Computed values

DFT-LDA gives the lead tin telluride Pb4SnTe5 in I4/mmm, tetragonal (remark: doubtful: it includes the strain energy of another functional's geometry) a formation energy of -0.3 eV/atom.

HSE predicts that Pb4SnSe2Te3 in Cm, monoclinic has a calculated band gap of 0.9 eV.

r²SCAN predicts that Si replacing Ga (next to 3 As and 1 P) in InGa3PAs3 in Pmm2, orthorhombic (site fraction 1/12) has a lattice constant a of 4.046 Å, a lattice constant b of 8.116 Å, a lattice constant c of 5.736 Å, a mean distance from the doped site to its 4 nearest neighbours of 2.387 Å and a change in volume per atom of 0.418 %.

r²SCAN gives Hf replacing Bi in bismuth orthoborate in P21/c, monoclinic (site fraction 1/8) (remark: doubtful: two programs disagree under PBEsol) a substitution energy of -5.0 eV.

r²SCAN predicts that Ti7VMo4Co4 in Fd-3m (far pair) (remark: doubtful) has an interaction energy of the pair (negative for attraction) of 0.186 eV.

r²SCAN gives the (100) surface plane of zirconium niobium carbide Zr5NbC5 in C2/m, monoclinic (slab thickness = 9.8 Å) a mean distance to the nearest neighbour of 2.177 Å, a distance between the film's outermost nuclei of 8.225 Å and a shortest distance between two atoms of 2.114 Å.

r²SCAN gives a neutral O vacancy (next to 2 Fe) in barium hafnium iron oxide Ba3HfFe2O9 in P-3m1, trigonal (30-atom simulation cell, with respect to the elemental phases) a formation energy of 1.4 eV.

HSE gives the (11-20) surface plane of Ba2Rh intermetallic in P-3m1, trigonal (slab thickness = 8.8 Å) a work function of 2.3 eV.